intermetallic BaPtAl3 [#107] by HSE06 => calculated band-gap energy 0.00 eV
lanthanum scandium oxide (LaSc5O9) [#8] by r2SCAN+SOC => calculated band-gap energy 3.60 eV
Ca3Tl3SeS2Cl3 [#8], [100] axis strained uniaxially by +2% by AK13 => calculated band-gap energy 3.94 eV
strontium bismuth scandium oxide (SrBi2Sc2O7) [#155] by MS-PBEl => calculated band-gap energy 3.79 eV
SrGa3Si [I4mm], on the lattice of SrAl3Si by HISS => calculated band-gap energy 0.00 eV
ScCu2Ga [P4/mmm] by HSE12 => calculated band-gap energy 0.00 eV
intermetallic TiAu3 [#69] by LDA => calculated band-gap energy 0.00 eV
lucabindiite (KAs4O6Cl) by HSE06 => calculated band-gap energy 4.61 eV